[r2SCAN + one-dimensional multiphonon theory with HSE06 coupling] alpha-quartz SiO2 [P3221], Ir on Si's site, net spin 0 μB at charge +1 and 1 μB at charge 0, in a metastable form at charge 0 (remark: such values missed their lab check badly, and real capture can be far faster): direct non-radiative multiphonon capture cross-section for holes at 300 K, defect initially in charge state 0 = 1.3e-16 cm²
[DD-r2SCAN + one-dimensional multiphonon theory with HSE06 coupling] indium gallium zinc oxide (InGaZnO4) [P2/m, No. 10], hydrogen in an interstitial position next to a zinc vacancy (H_i–V_Zn), with its cations ordered, net spin 1 μB at charge 0 and 0 μB at charge -1 (remark: one charge is never the lowest (negative U); such values missed their lab check badly, and real capture can be far faster): direct multiphonon electron capture cross-section at 300 K, charge state 0 = 2.2e-19 cm²
[DD-r2SCAN + one-dimensional multiphonon theory with HSE06 coupling] wurtzite GaN, nitrogen vacancy next to a substitutional calcium impurity at the gallium site (VN–CaGa), net spin 1 μB at charge +1 and 0 μB at charge 0 (remark: other routes probably dominate; such values missed their lab check badly, and real capture can be far faster): direct multiphonon electron capture cross-section at 300 K, charge state +1 = 1.3e-19 cm²
[HSE06 + one-dimensional multiphonon theory] diamond cubic Si [Fd-3m, No. 227], substitutional selenium atom next to a substitutional arsenic atom (SeSi–AsSi), net spin 0 μB at charge +1 and 1 μB at charge 0 (remark: from an extrapolated curve; other routes probably dominate; such values missed their lab check badly, and real capture can be far faster): direct multiphonon electron capture cross-section at 300 K, charge state +1 = 1.7e-14 cm², direct multiphonon electron capture cross-section at 150 K, charge state +1 = 1.2e-14 cm², direct multiphonon electron capture cross-section at 450 K, charge state +1 = 1.9e-14 cm², electron capture coefficient Cn at 300 K by direct multiphonon capture, initial charge state +1 = 3.4e-07 cm³/s, activation energy of the electron capture cross-section near 300 K, charge state +1 = 0.01 eV
[HSE06 + one-dimensional multiphonon theory] 4H-SiC, tungsten in an interstitial position (W_i), net spin 0 μB at charge +2 and 1 μB at charge +1 (remark: depends on where the coupling is taken; such values missed their lab check badly, and real capture can be far faster): direct non-radiative multiphonon capture cross-section for holes at 300 K, defect initially in charge state +1 = 2e-21 cm², direct non-radiative multiphonon capture cross-section for holes at 150 K, defect initially in charge state +1 = 2.4e-22 cm², direct non-radiative multiphonon capture cross-section for holes at 450 K, defect initially in charge state +1 = 7.2e-21 cm², hole capture coefficient Cp at 300 K by direct multiphonon capture, initial charge state +1 = 1.9e-14 cm³/s, activation energy of the hole capture cross section near 300 K for charge state +1 = 0.08 eV
[HISS + one-dimensional multiphonon theory with HSE06 coupling] m-HfO2, substitutional palladium impurity at the hafnium site (PdHf), net spin 1 μB at charge +1 and 0 μB at charge 0 (remark: the host also self-traps holes; such values missed their lab check badly, and real capture can be far faster): direct non-radiative multiphonon capture cross-section for holes at 300 K, defect initially in charge state 0 = 8.8e-15 cm²
[r2SCAN + one-dimensional multiphonon theory with HSE06 coupling] beta-Si3N4, iridium in an interstitial position (Ir_i), net spin 1 μB at charge -2 and 0 μB at charge -3, in a metastable form at charge -2 (remark: one charge is never the lowest (negative U); the carrier changes its orbital on the way; the repulsion is overstated; depends on where the coupling is taken; such values missed their lab check badly, and real capture can be far faster): direct multiphonon electron capture cross-section at 300 K, charge state -2 = 4.4e-22 cm²
[HISS + one-dimensional multiphonon theory with HSE06 coupling] alpha-Al2O3, substitutional gallium impurity at the aluminum site (GaAl), net spin 1 μB at charge -1 and 0 μB at charge -2 (remark: one charge is never the lowest (negative U); such values missed their lab check badly, and real capture can be far faster): direct multiphonon electron capture cross-section at 300 K, charge state -1 = 9.4e-16 cm²